Calculated properties

formula, symmetry, functional, result
Tl3NbSe4, I-43m, r²SCAN+rVV10, elastic stiffness constant C11 51.1 GPa; elastic stiffness constant C12 13.4 GPa; elastic stiffness constant C44 3.6 GPa
hexagonal LaZnGe, P6_3/mmc, r2SCAN, elastic stiffness constant C11 172 GPa; elastic stiffness constant C12 43.2 GPa; elastic stiffness constant C13 38.3 GPa; elastic stiffness constant C33 123 GPa; elastic stiffness constant C44 56.8 GPa
orthorhombic SrCaTi2O6, Pmc2_1, r2SCAN, elastic stiffness constant C11 310 GPa; elastic stiffness constant C12 120 GPa; elastic stiffness constant C13 101 GPa; elastic stiffness constant C22 290 GPa; elastic stiffness constant C23 65.8 GPa; elastic stiffness constant C33 257 GPa
monoclinic CrNb2O6, C2/c, r²SCAN+U, elastic stiffness constant C44 62.6 GPa; elastic stiffness constant C55 65.5 GPa; elastic stiffness constant C66 6.3 GPa; elastic stiffness constant C15 7.1 GPa; elastic stiffness constant C25 -8.3 GPa; elastic stiffness constant C35 15.3 GPa
triclinic Zr2ON2, P1, r2SCAN, elastic stiffness constant C24 -0.3 GPa; elastic stiffness constant C25 -1.2 GPa; elastic stiffness constant C26 -3.6 GPa; elastic stiffness constant C34 -0.2 GPa; elastic stiffness constant C35 0.0 GPa; elastic stiffness constant C36 10.5 GPa
triclinic AlH5C6OCl2, P-1, r²SCAN+rVV10, elastic stiffness constant C44 9.7 GPa; elastic stiffness constant C55 2.7 GPa; elastic stiffness constant C66 5.0 GPa; elastic stiffness constant C14 -1.3 GPa; elastic stiffness constant C15 0.1 GPa; elastic stiffness constant C16 0.1 GPa
tetragonal GdIr4B4, P4_2/n, r2SCAN, elastic stiffness constant C11 317 GPa; elastic stiffness constant C12 209 GPa; elastic stiffness constant C13 196 GPa; elastic stiffness constant C33 417 GPa; elastic stiffness constant C44 84.6 GPa; elastic stiffness constant C66 87.1 GPa
monoclinic La2Rh2Al, C2/c, r2SCAN, elastic stiffness constant C46 4.9 GPa
orthorhombic RbLi6(BO3)2F, Pnma, r2SCAN, elastic stiffness constant C11 126 GPa; elastic stiffness constant C12 20.1 GPa; elastic stiffness constant C13 44.3 GPa; elastic stiffness constant C22 81.7 GPa; elastic stiffness constant C23 27.1 GPa; elastic stiffness constant C33 127 GPa
orthorhombic Ti4Mo2Si5, Ibam, r2SCAN, elastic stiffness constant C44 117 GPa; elastic stiffness constant C55 133 GPa; elastic stiffness constant C66 124 GPa
C14H8N2O2, P21/c, r²SCAN+rVV10, elastic stiffness constant C44 6.5 GPa; elastic stiffness constant C55 4.3 GPa; elastic stiffness constant C66 16.4 GPa; elastic stiffness constant C15 -0.7 GPa; elastic stiffness constant C25 0.2 GPa; elastic stiffness constant C35 0.9 GPa
rhombohedral CdIrF6, R-3, r2SCAN, elastic stiffness constant C15 -3.9 GPa